Calculated properties

GGA-PBEsol predicts that monoclinic ordered Ag2HgSnSe3.5S0.5 [#6] has an energy of mixing ΔE_mix (reference states: Ag2HgSnSe4 and Ag2HgSnS4, both in space group Pmn21) of -0.143 meV per atom.
PET-OMat-S (machine-learned potential) gives orthorhombic Ni5Ir [#38] an E_f of 0.05 eV per atom.
r²SCAN gives orthorhombic W3Ta5Nb [#44] a volume of 17.3 Å3/atom.
r²SCAN predicts that a (110) slab of tetragonal Al2YLa [#123] (10.3 Å film) has a work function of 2.93 eV.
r²SCAN predicts that a (001) slab of tetragonal TaTiSb [#139] (21.4 Å film) has a work function of 3.54 eV.
HISS predicts that Nb12Pd3In [Pmmm] has a DOS within ~0.4 eV of EF of 0.796 states/eV per atom.
HSE gives a neutral Ge vacancy (next to 4 Si) in Sn3Ge2Si3 [P3m1] (32-atom cell, from the pure elements) (remark: doubtful: it includes the strain energy of another functional's geometry) a defect formation enthalpy ΔHf of 1.89 eV.
HSE predicts that Pb4Sn2Te5Se [C2/m] has a mass per unit volume of 7.516 g/cm³, a mean nearest-neighbour distance of 3.157 Å, a lattice parameter along the a axis of 23.53 Å, a b-axis length of 4.532 Å, a c-axis length of 7.838 Å and a conventional-cell β of 109.5 degrees.
DFT-LDA gives a (001) slab of monoclinic ordered Mg0.5Hg0.5O [#15] (8.0 Å film) an EA of 3.88 eV.
GGA-PBEsol gives Mn substituting for Ni (site 3 of 7) in IrNi7GeSi7 [Pm] (14.3% Mn) a DOS within ~0.4 eV of EF of 0.325 states/eV per atom.
rVV10 gives a neutral Se vacancy (V_Se) (site 9 of 9) in triclinic Sn3Ta2SSe9 [#1] (30-atom cell) (remark: doubtful: the average over energy may be far from the value at the Fermi level itself, and can even change the other way) a DOS within ~0.4 eV of EF of 0.179 states/eV per atom.
PBEsol+DMFT gives a Li substitutional on Si (Li_Si) in CsCl-type cobalt monosilicide (1 in 16) a maximum dynamically screened moment of a d shell in the paramagnetic state of 0.275 Bohr magnetons and a largest unscreened (instantaneous) d-shell local moment of 1.322 Bohr magnetons.
r²SCAN+D3(BJ)-ATM gives orthorhombic Zr6HfSc [#38] a DOS within ~0.4 eV of EF of 0.858 states/eV per atom.
PET-OMAD-S (machine-learned potential) predicts that tetragonal zinc bromide [#122] has an E_f of -0.99 eV per atom. Measurements on ZnBr2 (ZnCl2 type) find a formation enthalpy of -329 kJ/mol, or -1.14 eV/atom.
SevenNet-0 (machine-learned potential) gives a neutral S vacancy (V_S) (site 2 of 3) in monoclinic ordered HfS1.5Se0.5 [#11] (24-atom cell, from the pure elements) (remark: doubtful: it includes the strain energy of another functional's geometry) a defect formation enthalpy ΔHf of 2.93 eV.
r²SCAN+D3(BJ) gives an In substitutional on Ti (In_Ti) in monoclinic ordered Zr0.5Ti0.5Se2 [#10] (1 in 4) a substitution energy of 2.91 eV.
r²SCAN gives a neutral Al-on-Zn antisite (9-fold site) in Zn13Al2 [R-3m] (30-atom cell) a DOS within ~0.4 eV of EF of 0.251 states/eV per atom.
r²SCAN+SOC gives the (110) surface of RuIr5Ga4 [P4/mmm] (8.0 Å film) a work function of 4.95 eV.
r²SCAN predicts that rhombohedral gallium antimonide [#166] has a lattice parameter along the a axis of 4.344 Å and a c-axis length of 21.35 Å.
r²SCAN+rVV10 predicts that Ga substituting for Cd in Pb3CdS2Te2 [Pm] (1 in 4) has a substitution energy of 0.80 eV.
HSE12s gives the (010) surface of SrSnS2 [P21/m] (8.3 Å film) an EA of 3.00 eV.
GGA-PBEsol predicts that a (010) slab of orthorhombic HfSiC2 [#26] (18.6 Å film) has an E_vac − E_VBM of 3.68 eV.
vdW-DF-cx gives rhombohedral Ni9LuYMg [#160] (remark: doubtful) a net magnetic moment μ of 0.00 μ_B/atom.
HSE12 predicts that a (101) slab of tetragonal Ag4TiSc [#123] (12.8 Å film) has a net magnetic moment μ of 0.24 μ_B/atom.